DFT results

Calculations on a-C$_{42}$H$_{39}$Si$_{19}$ (mass density 1.984 g cm⁻³) with r2SCAN+rVV10 (remark: a learned potential made the glass; this method failed its lab check; its conductivities tend to be low) yield a thermal conductivity at room temperature from Allen-Feldman theory of 0.671 W/(m K) and a thermal diffusivity a (T = 300 K) of 0.368 mm²/s.